DFT results

With r2SCAN+U, we obtain for the (1-10) face of Gd3CuO6 in P-1, triclinic a VBM depth below vacuum of 5.9 eV.
With Boltzmann equation in r2SCAN, we obtain for Cu2AlBSe4 in I-4, tetragonal a coherence fraction κ_C/(κ_P + κ_C) at 300 K from r2SCAN BTE calculations of 2.58 %, a ratio of largest to smallest principal lattice thermal conductivity at 300 K from the phonon Boltzmann equation at the r²SCAN level of 1.10, a smallest eigenvalue of the κ_L tensor at 300 K (r2SCAN-BTE) of 4.87 W m⁻¹ K⁻¹, a ⟨Γ/ω⟩ (phonon BTE, r2SCAN, 300 K) of 1.96 % and a r2SCAN direction-averaged lattice thermal conductivity κ_L at 300 K of 5 W m⁻¹ K⁻¹.